Calculated properties

We ran r2SCAN on MoMnC (Pmn2_1) and found that its G-modulus is 111 GPa and its tensile modulus is 281 GPa. When CoPd2TlH (Pmmm) is calculated with r2SCAN, the G-modulus is 46 GPa and the tensile modulus is 124 GPa. We ran r2SCAN on YNb3O6 (R32) and found that its G-modulus is 99 GPa and its tensile modulus is 249 GPa. We ran r2SCAN on NaCa2Se (P4/nmm) and found that its G-modulus is 15 GPa and its tensile modulus is 35 GPa. We ran r2SCAN on FeIr (P63/mmc) and found that its G-modulus is 120 GPa and its tensile modulus is 312 GPa. When beryllium carbonate (R-3c) is calculated with r2SCAN, the G-modulus is 69 GPa and the tensile modulus is 182 GPa. When Ca2Bi2(PO4)3Cl (P1) is calculated with r2SCAN+rVV10, the G-modulus is 32 GPa and the tensile modulus is 79 GPa. We ran r2SCAN on TaCo3B2 (P2_1/m) and found that its G-modulus is 149 GPa and its tensile modulus is 379 GPa. We ran r2SCAN+rVV10 on FeGa3O6 (P-6m2) and found that its G-modulus is 73 GPa and its tensile modulus is 197 GPa. When CuMn2Cr2VS8 (Imm2) is calculated with r2SCAN, the G-modulus is 33 GPa and the tensile modulus is 88 GPa. When Pb2ZrTiO6 (P4mm) is calculated with r2SCAN, the G-modulus is 47 GPa and the tensile modulus is 123 GPa. Measurements on PbZr0.5Ti0.5O3 (alloy) find a shear modulus of 30 GPa (ceramic, sample possibly porous). We ran r2SCAN on SrCaS2 (Fd-3m) and found that its G-modulus is 38 GPa and its tensile modulus is 94 GPa. When HfMoFeCo3Al2 (Pmm2) is calculated with PBEsol, the G-modulus is 95 GPa and the tensile modulus is 247 GPa. When Pt8ReO4(PO4)(SO4)6 (P-4) is calculated with r2SCAN, the G-modulus is 15 GPa and the tensile modulus is 38 GPa. We ran r2SCAN on Mn3IrC (Pm-3m) and found that its G-modulus is 105 GPa and its tensile modulus is 259 GPa. When SrLaCrTcO6 (P21) is calculated with r2SCAN+U, the G-modulus is 89 GPa and the tensile modulus is 228 GPa. When Ca2FeRh4B4 (Fmmm) is calculated with r2SCAN, the G-modulus is 92 GPa and the tensile modulus is 231 GPa. When AgBS2 (I-42d) is calculated with r2SCAN, the G-modulus is 27 GPa and the tensile modulus is 73 GPa. We ran r2SCAN+U on SrNi2O4 (P-1) and found that its G-modulus is 43 GPa and its tensile modulus is 115 GPa. When LiGd4H3Cl8 (Pm) is calculated with r2SCAN, the G-modulus is 18 GPa and the tensile modulus is 45 GPa. When LuCoC (P4/nmm) is calculated with r2SCAN, the G-modulus is 71 GPa and the tensile modulus is 179 GPa. When α-copper(II) diphosphate (C2/c) is calculated with r2SCAN+rVV10, the G-modulus is 52 GPa and the tensile modulus is 131 GPa. When NaFe4In2SbO12 (R3) is calculated with r2SCAN+U, the G-modulus is 78 GPa and the tensile modulus is 205 GPa. We ran r2SCAN on beryllium arsenide (Ia-3) and found that its G-modulus is 64 GPa and its tensile modulus is 154 GPa.